Simulation summary

HISS predicts that Ga6PtSr in P4/mmm has a N(E) within ~0.4 eV of EF of 0.227 states/eV per atom.
DFT-PBEsol predicts that Pt substituting for Ga in Heusler Co2MnGa in Fm-3m (1 in 8) has a N(E) within ~0.4 eV of EF of 0.800 states/eV per atom, a spin polarization near EF of 35.93 %, a total magnetic moment per cell of 34.97 Bohr magnetons and a largest on-site spin moment of 2.704 Bohr magnetons.
SOGGA11 gives a neutral Co-on-Fe antisite defect in Pt2CoFe in I4/mmm (32-site supercell) a N(E) within ~0.4 eV of EF of 1.029 states/eV per atom, a spin polarization near EF of -51.39 %, a total magnetic moment per cell of 43.54 Bohr magnetons and a largest on-site spin moment of 3.007 Bohr magnetons.
DFT-PBEsol gives a Mo substitutional on Nb (12-fold site) in Nb5Te4 in I4/m (1 of 15 replaced) (remark: doubtful: it relaxed to a cell whose proportions differ from the given one's by over 8%) a N(E) within ~0.4 eV of EF of 0.657 states/eV per atom.
DFT-r2SCAN gives Zn2Ni3Zr in P-3m1 a N(E) within ~0.4 eV of EF of 0.618 states/eV per atom.
optB88-vdW predicts that a neutral W-on-Mo antisite defect (site 2 of 2) in Mo2WTaS8 in Pm (24-site supercell) has a N(E) within ~0.4 eV of EF of 0.238 states/eV per atom.
DFT-r2SCAN predicts that Y8InSe4 in I4/m has a N(E) within ~0.4 eV of EF of 0.626 states/eV per atom.
MS0 gives a Mg substitutional on Sc in Rh3ScB4 in P6_3/m (1 of 4 replaced) a N(E) within ~0.4 eV of EF of 0.207 states/eV per atom.
vdW-DF3-opt1 gives a neutral missing N atom (next to 3 Ti and 3 V) in TiVCN in R3m (32-site supercell) a N(E) within ~0.4 eV of EF of 0.484 states/eV per atom.
DFT-PBEsol gives Sr3Pd6Bi2Sb in P-3m1 a N(E) within ~0.4 eV of EF of 0.323 states/eV per atom.
DFT-HSE06 gives a Co substitutional on Pd in PdNbSi in Pnma (1 of 8 replaced) a N(E) within ~0.4 eV of EF of 0.396 states/eV per atom.
BLYP predicts that a neutral missing Sr atom in InSr2BaO in P4/mmm (30-site supercell) has a N(E) within ~0.4 eV of EF of 0.695 states/eV per atom.
DFT-PBEsol predicts that a neutral Si-on-C antisite defect in Cr2CeCSi2 in P4/mmm (24-site supercell) has a N(E) within ~0.4 eV of EF of 1.202 states/eV per atom.
DFT-HSE06 gives a neutral C vacancy (site 3 of 4) in Ge7Si3C4 in Cm (42-atom cell) a N(E) within ~0.4 eV of EF of 0.198 states/eV per atom.
DFT-PBEsol gives a Cd substitutional on Cu in infinite-layer CuCaO2 (1 of 8 replaced) a N(E) within ~0.4 eV of EF of 0.158 states/eV per atom.
r²SCAN+rVV10 predicts that a neutral Mn vacancy in Ba2IrMnO6 in Fm-3m (40-atom cell) has a N(E) within ~0.4 eV of EF of 0.366 states/eV per atom, a spin polarization near EF of 43.05 %, a total magnetic moment per cell of 21.15 Bohr magnetons and a largest on-site spin moment of 3.206 Bohr magnetons.